A Mn interstitial (Mn_i) in diamond-cubic Ge (Fd-3m) (at the measured lattice, charge +2, spin 5/2, about Td symmetry, nucleus: Ge with 4 Ge at 2.45 to 2.53 Å and 1 Mn at 2.88 Å, 2.88 Å from the atom with the most spin, mean of 6 alike) was studied in HSE06 hybrid DFT (remark: the isotropic part lacks core polarization), where its germanium-73 hyperfine tensor eigenvalue closest to zero equals -1.87 MHz, its principal HFCC A(⁷³Ge), intermediate in magnitude equals -2.00 MHz and its ⁷³Ge A-tensor eigenvalue of largest magnitude equals -3.24 MHz.